Simulation summary

Calculations on PdSe2 (Pa-3) with r²SCAN+rVV10 yield a DOS within ~0.4 eV of E$_{F}$ of 0.555 states/eV per atom.
With PBE, we obtain for ordered Hf$_{0.2}$Zr$_{0.8}$N (R-3m, No. 166) a DOS within ~0.4 eV of E$_{F}$ of 0.326 states/eV per atom.
With PBE, we obtain for Sn$_{6}$Zr$_{2}$AsTe$_{15}$ (R3m, No. 160) a DOS within ~0.4 eV of E$_{F}$ of 0.574 states/eV per atom.
With LDA, we obtain for ordered Si$_{0.5}$Ge$_{0.375}$Sn$_{0.125}$ (P3m1, No. 156) a DOS within ~0.4 eV of E$_{F}$ of 0.105 states/eV per atom.
Calculations on neutral hydrogen in an interstitial position (H$_{i}$) in Al$_{12}$W (Im-3, No. 204) (supercell of 26 atoms) with PBE yield a DOS within ~0.4 eV of E$_{F}$ of 0.287 states/eV per atom.
Calculations on Pt$_{3}$Ru$_{5}$ (P-6m2, No. 187) with AM05 yield a DOS within ~0.4 eV of E$_{F}$ of 1.063 states/eV per atom.
With r²SCAN, we obtain for neutral cadmium on the gold site (Cd$_{Au}$) in CdAuLi$_{2}$ (Fm-3m, No. 225) (supercell of 32 atoms) a DOS within ~0.4 eV of E$_{F}$ of 0.280 states/eV per atom.
Calculations on neutral fluorine in an interstitial position (F$_{i}$) in PtSeTe (P3m1, No. 156) (supercell of 27 atoms) with LDA yield a DOS within ~0.4 eV of E$_{F}$ of 0.297 states/eV per atom.
With PBEsol, we obtain for neutral sulfur on the cobalt site (S$_{Co}$) in CoSO (P3m1, No. 156) (supercell of 27 atoms) (remark: doubtful) a DOS within ~0.4 eV of E$_{F}$ of 0.710 states/eV per atom.
With r²SCAN, we obtain for a cadmium dopant on a vanadium site (Cd$_{V}$) in VCrO$_{3}$ (R3c, No. 161) (sublattice concentration 1/8) a DOS within ~0.4 eV of E$_{F}$ of 0.239 states/eV per atom, a spin polarisation near the Fermi level of -99.94 %, a total spin magnetic moment of the cell of 11 Bohr magnetons and a largest atomic spin magnetic moment of 2.350 Bohr magnetons.
With PBEsol, we obtain for a neutral In vacancy in Zr4InAlN2 (P-6m2) (under -2% of biaxial strain in the (0001) plane, 32-atom cell) a DOS within ~0.4 eV of E$_{F}$ of 0.472 states/eV per atom.
With LDA, we obtain for C substituting for N (next to 3 Hf and 3 Ti) in Hf2Ti3NbN6 (C2/m) (16.7% C) a DOS within ~0.4 eV of E$_{F}$ of 0.373 states/eV per atom.
Calculations on S substituting for C (next to 2 Mo, 1 V and 3 W) in V2W2MoC3N2 (Cm) (16.7% S) with r²SCAN+rVV10 yield a DOS within ~0.4 eV of E$_{F}$ of 0.226 states/eV per atom.
Calculations on Si$_{2}$CGe (Pmn2$_{1}$, No. 31) with PBEsol yield a DOS within ~0.4 eV of E$_{F}$ of 0.135 states/eV per atom.
With PBE, we obtain for a neutral N vacancy (next to 6 Ti) in Hf2Ti2CN3 (R-3m) (32-atom cell) a DOS within ~0.4 eV of E$_{F}$ of 0.348 states/eV per atom.
Calculations on a tungsten dopant on a hafnium site (W$_{Hf}$) in NbTa$_{2}$HfN$_{4}$ (P-6m2, No. 187) (sublattice concentration 1/4) with PBE yield a DOS within ~0.4 eV of E$_{F}$ of 0.242 states/eV per atom.
With PBEsol, we obtain for a hafnium dopant on an yttrium site (Hf$_{Y}$) in yttrium hexaboride (Pm-3m, No. 221) (sublattice concentration 1/8) a DOS within ~0.4 eV of E$_{F}$ of 0.123 states/eV per atom.
With MS2, we obtain for a neutral Mo interstitial in MoSiC2 (R3m) (28-atom cell) a DOS within ~0.4 eV of E$_{F}$ of 0.384 states/eV per atom.
Calculations on ordered Hf$_{0.5}$Zr$_{0.5}$Si (Pmc2$_{1}$, No. 26) with WC yield a DOS within ~0.4 eV of E$_{F}$ of 0.291 states/eV per atom.
Calculations on a chlorine dopant on a selenium site (Cl$_{Se}$) (next to 3 Mo) in MoTaSe$_{4}$ (P-6m2, No. 187) (sublattice concentration 1/16) with PBE+D3(BJ) yield a DOS within ~0.4 eV of E$_{F}$ of 0.444 states/eV per atom.
With PBE, we obtain for AlTi$_{4}$C$_{2}$Sb (P-6m2, No. 187) a DOS within ~0.4 eV of E$_{F}$ of 0.498 states/eV per atom.
Calculations on S substituting for C in ScTaC2 (R-3m) (1 in 14) with r²SCAN yield a DOS within ~0.4 eV of E$_{F}$ of 0.141 states/eV per atom.
With PBE, we obtain for AgAu$_{2}$ (Immm, No. 71) a DOS within ~0.4 eV of E$_{F}$ of 0.257 states/eV per atom.
With PBEsol, we obtain for Ti$_{9}$Se$_{2}$ (Pbam, No. 55) a DOS within ~0.4 eV of E$_{F}$ of 1.143 states/eV per atom.